According to r2SCAN meta-GGA, bismuth diffusing by the vacancy mechanism in Ni₂Si (Pnma, no. 62) (Bi_Ni + V_Ni start, lowest-energy pair with Bi on the Si site, axes b < a < c) has a q_Bader(Bi) at the transition state of 0.24 e, a Bi magnetic moment at the saddle point of 0 μ_B, a relaxation volume ΔV_rel at the transition state of 19.2 Å3, a shortest Bi–Ni separation in the transition-state geometry of 2.57 angstrom and a shortest Bi–Si separation in the transition-state geometry of 2.63 angstrom.